Simulation summary

perturbation theory for the dielectric response (r2SCAN) run on double perovskite AgBr6Cs2In finished: electronic dielectric constant used for the polaron calculation = 4.14
r²SCAN run on LiN3Zr2 (space group Immm, #71) finished: electronic dielectric constant used for the polaron calculation = 8.90, ε_static (polaron model input) = 55.6
perturbation theory for the dielectric response (r2SCAN) run on AsCd2I3Li2 (space group P-4m2, #115) finished: electronic dielectric constant used for the polaron calculation = 4.81
perturbation theory for the dielectric response (r2SCAN) run on BrF2GeNa (space group P21/m, #11) finished: electronic dielectric constant used for the polaron calculation = 3.24
perturbation theory for the dielectric response (r2SCAN) run on B4 MgSe finished: electronic dielectric constant used for the polaron calculation = 4.24
perturbation theory for the dielectric response (r2SCAN) run on TlCl (space group Pm-3m) finished: electronic dielectric constant used for the polaron calculation = 5.11